Computed values

Mg_2 supported on CH₃-passivated Si(111), every top-layer Si atom capped by a single CH₃, lowest form found, unreacted with the surface by HSE06+D3(BJ)//r²SCAN+rVV10 (remark: the same calculation in r2SCAN+rVV10 missed its lab check) => binding energy per atom relative to isolated adatoms (positive = bound) 0.09 eV, ΔE for detaching one adatom to infinite separation on the surface 0.18 eV, E_bind per atom, free-atom reference (positive = stable) 0.31 eV